Task: estimate the DD-r2SCANH result for Sr2Ca2AsBiO (I4mm) (in the unit cell of Sr2Ca2SbBiO).
Answer: calculated band-gap energy 1.84 eV

Task: estimate the PET-OMat-S (machine-learned potential) result for LaPtGeSi (Cmcm).
Answer: formation energy from the elements -1.05 eV per atom